formula; symmetry; case; theory; remark; result
rhombohedral Sb2SSeTe; R3m, no. 160; biaxial ε_∥ = -2.25%, (0001) plane; PET-MAD-S 1.6+D3(BJ) (machine-learned potential); -; volume per atom 27.3 Å3/atom
hexagonal MoSSe; P-6m2, no. 187; biaxial ε_∥ = -0.8%, (0001) plane; DFT (PBEsol); -; calculated E_g^dir 0.962 eV
trigonal HfTiNbN3; P-3m1, no. 164; -3% uniaxial deformation along [0001]; DFT (PBEsol); -; "average DOS within approximately ±0.4 eV of the Fermi level 0.388 states/eV per atom; strain energy 8.880 meV/atom; applied uniaxial stress (σ > 0 for tension) -9.576 GPa"
Cd2MgWO6; I4/m; -; PBEsol0; -; calculated E_g^dir 3.766 eV
orthorhombic WMoPt2; Pmm2, no. 25; -; MACE-MPA-0 (machine-learned potential); -; "isotropic shear modulus μ (Hill approximation) 135.9 GPa; Young's modulus (Voigt–Reuss–Hill average) 355.7 GPa; Poisson's ratio from the Hill-averaged bulk and shear moduli 0.309; isotropic aggregate V_P 5.200 km s⁻¹; isotropic aggregate V_S 2.733 km s⁻¹; elastic Debye temperature θ_D 366.6 K"
NbMo; Cmmm; -; SevenNet-0 (machine-learned potential); -; volume per atom 17.0 Å3/atom
Ca3In2As4; Pnnm; +3% biaxial strain in the (010) plane, other dimensions held; DFT (PBEsol); doubtful; strain energy 15.40 meV/atom
rhombohedral MgCd3Hg3Te7; R3m, no. 160; biaxial ε_∥ = +1%, (0001) plane; DFT (PBEsol); -; "strain energy 1.425 meV/atom; mean in-plane stress (negative in compression) 0.706 GPa"